Crystal	Symmetry	Theory	Result
rhombohedral Au1 Rh1 Te2	No. 166	r2SCAN+rVV10	states at the Fermi level per eV per atom of its element (Au 5d) 0.025; states at the Fermi level per eV per atom of its element (Rh 4d) 0.16; states at the Fermi level per eV per atom of its element (Te 5s) 0.024; states at the Fermi level per eV per atom of its element (Te 5p) 0.16
tetragonal As1 Sn3 Te2	No. 139	r2SCAN+rVV10	states at the Fermi level per eV per atom of its element (Sn 5s) 0.21; states at the Fermi level per eV per atom of its element (Sn 5p) 0.23; states at the Fermi level per eV per atom of its element (As 4s) 0.032; states at the Fermi level per eV per atom of its element (As 4p) 0.71; states at the Fermi level per eV per atom of its element (Te 5s) 0.023; states at the Fermi level per eV per atom of its element (Te 5p) 0.40